Simulation summary

According to r2SCAN+D3(BJ), a two-dimensional structure of GaSb has a DOS near E_F (about ±0.2 eV) of 0.385 states/eV per atom. According to BLYP, hexagonal Ca2Cs2Br3Cl3 (space group P-6m2, #187) (1 + 1 superlattice) has a m_e* of 0.61 m_0. At the PBE level, NiVPt (space group P4/nmm) (1 + 1 superlattice) shows a DOS near E_F (about ±0.4 eV) of 1.089 states/eV per atom, a spin polarisation near the Fermi level of 28.58 % and a largest atomic spin magnetic moment of 0.493 μ_B. At the rev-vdW-DF2 level, monoclinic Sn2Ge2SeSTe2 (space group Pm, #6) (1 + 1 superlattice) shows an atomic volume of 27.6 Å^3/atom. At the PBEsol level, tetragonal Cd2ZnMgTe4 (space group P-4m2, #115) (1 + 1 superlattice) shows a single-crystal elastic constant C33 of 55.15 GPa, a single-crystal elastic constant C44 of 20.34 GPa, a Poisson's ratio (Voigt–Reuss–Hill average) of 0.339, a longitudinal sound speed in the polycrystalline material of 3.433 km/s, a S-wave velocity of the polycrystalline material of 1.695 km/s and a θ_D from elastic constants of 177.8 K. At the PBE level, tetragonal AlCuCoMn (space group P4mm, #99) (remark: not the ground state) shows a formation energy of -0.16 eV atom⁻¹. At the PBE level, trigonal Ni2Pd2SeSTe2 (space group P3m1, #156) (1 + 1 superlattice) shows a formation energy of -0.21 eV atom⁻¹. According to HSE06, trigonal Hg2PbCdSe4 (space group P3m1, #156) (1 + 1 superlattice) has a calculated band gap of 0.75 eV. According to PBEsol, Heusler SnCo2V has a density ρ of 9.133 g/cm3, an average distance from each atom to its closest neighbor of 2.570 angstrom, a unit cell dimension a of 5.935 angstrom and a mean nearest-neighbour (NN) distance of vanadium for a coordination number of 8 of 2.570 angstrom. Measurements on SnCo2V (Fm-3m) find a = 5.96 Å (L2_1 Heusler). According to r2SCAN+rVV10, ZrTiNbN3 (space group P3m1) has a DOS near E_F (about ±0.4 eV) of 0.392 states/eV per atom. At the LDA level, a two-dimensional structure of GaInSeTe (two layers, parallel, Te over In) (remark: doubtful) shows an ionization energy of 5.64 eV. At the LDA level, a two-dimensional structure of NbS2 (two layers, parallel, S over S) shows a DOS near E_F (about ±0.2 eV) of 0.826 states/eV per atom. According to rev-vdW-DF2, a sheet of MoTe2 has an ionization energy of 5.06 eV. At the PBE level, GdScO3 (space group P-3m1) (4 + 4 superlattice) shows a net spin moment of 1.40 μB per atom. At the PET-MAD-S 1.6 (machine-learned potential) level, a two-dimensional structure of TaSe2 (remark: doubtful: it includes the strain energy of another functional's geometry) shows a formation energy of -0.90 eV atom⁻¹. At the PBE level, Sb3AlAs2P2 (space group Pm) (2 + 2 superlattice) shows a DOS near E_F (about ±0.4 eV) of 0.248 states/eV per atom. At the MACE-MPA-0 (machine-learned potential) level, orthorhombic W2FeMnSi4 (space group Pmm2, #25) (1 + 1 superlattice) shows a formation energy of -0.10 eV atom⁻¹. According to HSE06, a two-dimensional structure of In2TeSe (two layers, parallel, Se over Te) (remark: doubtful) has an electron affinity (EA) of 3.88 eV. At the SCAN level, BaSrPt2P2 (space group P-3m1) shows a DOS near E_F (about ±0.4 eV) of 0.470 states/eV per atom. According to PBE, monoclinic Ni2PdCo (space group P2/m, #10) has a DOS near E_F (about ±0.4 eV) of 1.302 states/eV per atom, a spin polarisation near the Fermi level of -72.39 % and a largest atomic spin magnetic moment of 1.873 μ_B. At the rev-vdW-DF2 level, CaPbSn2F4I4 (space group P4mm) (1 + 1 superlattice) shows an atomic volume of 25.5 Å^3/atom. According to LDA, a two-dimensional structure of WSe2 (two layers, parallel, Se over W) (remark: doubtful) has an electron affinity (EA) of 3.98 eV. At the AM05 level, hexagonal NbTaN2 (space group P-6m2, #187) shows an atomic volume of 10.6 Å^3/atom. According to PET-MAD-S 1.6 (machine-learned potential), monoclinic PdPtTe4 (space group P2/m, #10) has a G_VRH of 22.75 GPa, a modulus of elasticity (Hill average) of 57.13 GPa and a highest Gamma-point phonon wavenumber of the calculated cell of 179.0 cm^-1.